First-principles data

- triclinic Y3TaO7 (P-1, #2): DFT-HSE06 calculated minimum direct band gap 5.26 eV, calculated Eg^SOC 5.19 eV, calculated smallest same-k valence-to-conduction gap with SOC 5.19 eV
- tetragonal NpCl4F (I4/m, #87): DFT-HSE06 calculated minimum direct band gap 2.77 eV
- C10H8N2O7P2Sn3 (P-1): DFT-HSE06 calculated minimum direct band gap 2.86 eV, calculated Eg^SOC 2.69 eV, calculated smallest same-k valence-to-conduction gap with SOC 2.86 eV
- monoclinic Ba2LaMoO6 (C2/m, #12): DFT-HSE06 calculated minimum direct band gap 1.44 eV
- orthorhombic Ca3CrN4 (Pnma, #62): DFT-HSE06 calculated minimum direct band gap 2.55 eV, calculated Eg^SOC 2.55 eV
- rhombohedral Na2MgGeCl6 (R3, #146): DFT-HSE06 calculated minimum direct band gap 4.84 eV, calculated Eg^SOC 4.68 eV
- Ag3TaF8 (C2/c): DFT-HSE06 calculated minimum direct band gap 4.20 eV, calculated Eg^SOC 4.13 eV, calculated smallest same-k valence-to-conduction gap with SOC 4.13 eV
- orthorhombic Ca2HfSe4 (Pbam, #55): DFT-HSE06 calculated minimum direct band gap 1.75 eV, calculated Eg^SOC 1.67 eV, calculated smallest same-k valence-to-conduction gap with SOC 1.67 eV